{"compound": "NaAg3Bi2Ni4V6O24", "space_group": "P-1", "system": "(1-30)-oriented surface", "method": "r2SCAN+U", "surface energy per unit area [J/m2]": 0.6}